{"compound": "NiFe", "system": "(110) film, about 10 Å thick, with Al for the outermost Fe", "method": "PBE", "electronic DOS in a window of about ±0.2 eV centered on the Fermi energy [states/eV per atom]": 0.691, "largest single-site spin moment (m_max) [μB]": 2.529}
{"compound": "(111)-oriented Cu3Au-type TiZn₃ surface", "system": "film thickness 4.5 Å", "method": "WC", "remark": "doubtful", "electronic DOS in a window of about ±0.2 eV centered on the Fermi energy [states/eV per atom]": 0.660}
{"compound": "(0001)-oriented hcp palladium surface", "space_group": "P6₃/mmc", "system": "film thickness 4.6 Å", "method": "optB86b-vdW", "electronic DOS in a window of about ±0.2 eV centered on the Fermi energy [states/eV per atom]": 2.267}
{"compound": "VSSe", "space_group": "P3m1", "system": "sheet, layer count 3", "method": "LDA", "electronic DOS in a window of about ±0.2 eV centered on the Fermi energy [states/eV per atom]": 0.802}
{"compound": "(100)-oriented ordered Si₁.₅Ge₀.₅C surface", "space_group": "Imm2", "system": "film thickness 4.9 Å", "method": "LDA", "electronic DOS in a window of about ±0.2 eV centered on the Fermi energy [states/eV per atom]": 0.530}
{"compound": "FeCo₄", "space_group": "I4/mmm", "method": "PBE", "electronic DOS in a window of about ±0.2 eV centered on the Fermi energy [states/eV per atom]": 0.953, "spin polarisation near the Fermi level [%]": -65.59, "G_H [GPa]": 85.18, "Hill-averaged Young's modulus [GPa]": 223.9, "elastic stiffness constant C11 [GPa]": 369.4, "elastic stiffness constant C12 [GPa]": 67.18}
{"compound": "(100)-oriented yttrium nickel borocarbide surface", "space_group": "I4/mmm", "system": "film thickness 7.0 Å", "method": "RPBE", "electronic DOS in a window of about ±0.2 eV centered on the Fermi energy [states/eV per atom]": 0.487}
{"compound": "(001)-oriented delta′-dititanium nitride surface", "system": "film thickness 4.4 Å", "method": "PBE", "electronic DOS in a window of about ±0.2 eV centered on the Fermi energy [states/eV per atom]": 0.599}